First-principles data

amorphous indium gallium oxide with an atomic In:Ga ratio of 2:1, Ga atom (neighbours O at 1.83, 1.85 and 1.90 Å; H at 1.58 Å; nearest metal Ga at 3.01 Å; 1.58 Å from the defect) at an O vacancy holding two H (charge 0; as two H on metals; the missing O was bonded to 2 In and 2 Ga; nearest metals Ga at 2.0 Å, Ga at 2.0 Å, In at 2.6 Å, In at 2.6 Å and Ga at 3.5 Å) by LAK ΔSCF on r²SCAN geometries (remark: not checked against measurements; a learned potential made the glass) → Ga 2p core-level binding energy shift relative to the Ga average in the defect-free film 0.21 eV